Compound; Case; Theory; Remark; Result
Lu-doped, O-deficient tetragonal ZrO2 (P42/nmc) with Lu on 6.25% of cation sites and compensating vacancies on 1.56% of O sites; epitaxially strained to the (001) plane of the polar phase at 0% biaxial strain, in its own lowest-energy orientation, single Zr30Lu2O63 SQS; DFT-PBEsol; not checked against measurements; calculated band gap (counting any defect levels) 3.92 eV
the sublimation Al2(C8H15N2)2(Me)4(s) → Al2(C8H15N2)2(Me)4(g) (C8H15N2 has SMILES CC(C)(C)N=C1CCC[N-]1); molecular crystal, space group P21/c, 4 formula units per primitive cell; PBE0-D4//rev-vdW-DF2; the same calculation in rev-vdW-DF2 missed its lab check on differences between like compounds; "energy of sublimation in the static-lattice approximation 122.0 kJ mol⁻¹; molar enthalpy of sublimation at T = 298 K, taken as the electronic sublimation energy minus 2RT 117.1 kJ mol⁻¹; DFT-D4 dispersion term in the electronic sublimation energy 138.3 kJ mol⁻¹"
indium zinc oxide (amorphous, 1 In per 1 Zn); "In atom (bonded to 6 O; 2.89 Å from the defect) at interstitial H (charge -1; as a hydroxyl; nearest metals In at 2.6 Å, In at 2.6 Å, Zn at 2.7 Å, In at 2.7 Å and In at 2.9 Å)"; DFT-r2SCAN; "such values missed their lab check, which had only other elements; a learned potential made the glass; it may ionize in a larger cell; metals trap two of the electrons, and in HSE06 such forms are almost never as stable as charge +1; the sign means little, as η is near 1"; "C_Q(¹¹⁵In) 138 MHz; quadrupolar asymmetry parameter ηQ 0.94"
the reaction IrCl* + H* → Ir* + HCl* on Ir(111); -; RPBE//rev-vdW-DF2; this method puts whole depositions too far uphill; reaction energy relative to isolated adsorbed species, without coadsorbate interactions 2.20 eV